Calculated properties

crystal & symmetry & system & functional & remark & ³³S NQCC [MHz] & atomic spin population (Voronoi partitioning) [electrons] \\
\hline
monoclinic HfO$_2$ & - & carbon incorporated on the oxygen sublattice paired with sulfur incorporated on the oxygen sublattice ($\mathrm{C_{O}}$–$\mathrm{S_{O}}$), charge +1, spin 1/2, on the O site with 3 Hf at a mean 2.08 Å and the O site with 3 Hf at a mean 2.08 Å, about C1 symmetry, nucleus: S with 1 C at 1.72 Å and 4 Hf at 2.42 to 3.06 Å, part of the defect, 1.72 Å from the atom with the most spin & PBEsol on HSE06 geometries & - & -20.6 & 0.133 \\
diamond (C) & - & substitutional germanium dopant paired with a substitutional sulfur dopant ($\mathrm{Ge_{C}}$–$\mathrm{S_{C}}$), charge -1, spin 1/2, about Cs symmetry, nucleus: S with 3 C at 1.71 to 1.97 Å and 1 Ge at 1.98 Å, part of the defect, 1.97 Å from the atom with the most spin & PBEsol on HSE06 geometries & - & -14.6 & 0.227 \\
α-Ge & - & substitutional carbon dopant paired with a substitutional sulfur dopant ($\mathrm{C_{Ge}}$–$\mathrm{S_{Ge}}$), at the measured lattice, charge +1, spin 1/2, about C3v symmetry, nucleus: S with 3 Ge at 2.40 Å, part of the defect, 3.29 Å from the atom with the most spin & DD-PBE0 on HSE06 geometries & - & 24.3 & 0.018 \\
β-Ga$_2$O$_3$ & No. 12 & sulfur incorporated on the oxygen sublattice paired with sulfur incorporated on the oxygen sublattice ($\mathrm{S_{O}}$–$\mathrm{S_{O}}$), charge +1, spin 1/2, on the O site with 3 Ga at a mean 1.91 Å and the O site with 3 Ga at a mean 1.91 Å, about Ci symmetry, nucleus: S with 3 Ga at 2.22 to 2.36 Å and 1 S at 2.44 Å, part of the defect and with the most spin, mean of 2 alike & DD-PBE0 on HSE06 geometries & this charge is never the stable one & -20.0 & 0.370 \\
4H-CSi & - & beryllium incorporated on the silicon sublattice paired with sulfur incorporated on the carbon sublattice ($\mathrm{Be_{Si}}$–$\mathrm{S_{C}}$), 4H polytype, charge +1, spin 1/2, on the hexagonal site of Si and the quasi-cubic site of C, about C1 symmetry, nucleus: S with 1 Be at 2.09 Å and 3 Si at 2.17 to 2.19 Å, part of the defect, 3.08 Å from the atom with the most spin & r2SCAN on HSE06 geometries & - & 9.80 & 0.023 \\
quartz (O$_2$Si) & No. 154 & germanium incorporated on the silicon sublattice paired with sulfur incorporated on the oxygen sublattice ($\mathrm{Ge_{Si}}$–$\mathrm{S_{O}}$), charge +1, spin 1/2, about C1 symmetry, nucleus: S with 1 Si at 2.18 Å and 1 Ge at 2.25 Å, part of the defect and with the most spin & DD-PBE0 on HSE06 geometries & - & -32.8 & 0.872 \\
wurtzite AlN & P63mc & S on N's site next to Zr on Al's site, charge +1, spin 1/2, about Cs symmetry, nucleus: S with 3 Al at 2.20 Å and 1 Zr at 2.44 Å, part of the defect, 2.44 Å from the atom with the most spin & r2SCAN on HSE06 geometries & - & 2.90 & 0.068 \\